Computed values

Task: estimate the BEEF-vdW result for Y2Si2S7 (space group C2/m).
Answer: mean electron mass 0.44 electron masses

Task: estimate the DFT-LDA result for MgZn2O3 (space group P-3m1) (remark: doubtful: it includes the strain energy of another functional's geometry).
Answer: energy relative to the Imm2 structure 23.25 meV/atom

Q: What does r²SCAN+D3(BJ) give for 1T-VSe2 (space group P-3m1) (uniaxial [0001] strain of -1%)?
A: The net moment is 0.36 μB per atom.

Q: What does revTPSS give for KSnH (space group Ama2) (remark: doubtful: it includes the strain energy of another functional's geometry)?
A: The energy of formation is -0.20 eV per atom.

Q: What does PET-OMAD-S+D3(BJ) (machine-learned potential) give for InGa2Al3As6 (space group P3m1) ((0001) in-plane biaxial strain of +4.5%, no out-of-plane cell relaxation) (remark: without LO-TO splitting)?
A: The top optical phonon is 347 cm⁻¹.

Q: What does hybrid DFT (HSE06) give for CdHgSTe (space group Pmm2) ((001)-plane biaxial strain: +0.8%)?
A: The theoretical smallest direct gap is 0.333 eV.

Q: What does DFT (r2SCAN) give for Ga3SbN3As (space group P3m1) (remark: without LO-TO splitting)?
A: The top optical phonon is 724 cm⁻¹.

Task: estimate the SevenNet-0 (machine-learned potential) result for Hf4GaGe (space group I422).
Answer: volume 19.7 Å³ per atom

Q: What does DFT (r2SCAN) give for CuSnBi (space group F-43m)?
A: The energy of formation is 0.16 eV per atom.

Q: What does DFT (PBEsol) give for InGa3P3Sb (space group R3m)?
A: The density of states within about 0.2 eV of the Fermi level is 0.179 states/eV per atom.

Task: estimate the rMS-RPBEl result for CsKNa2C4 (space group Pmm2) (remark: doubtful).
Answer: hole mass (harmonic mean over directions) 2.277 m_e

Measurements on ZnSiAs2 (I-42d) find a smallest direct gap of 2.12 eV (300 K, reflectance spectra).
Task: estimate the GW (G₀W₀@r²SCAN) result for chalcopyrite ZnSiAs2 (space group I-42d).
Answer: theoretical smallest direct gap 1.676 eV